Computed values

Within r2SCAN+rVV10, R-3m Bi(0001) on P-3m1 AgScSe2(10-10), fit 2 (remark: this method failed a lab check: work of separation) is found to have a work of separation of 0.420 J/m².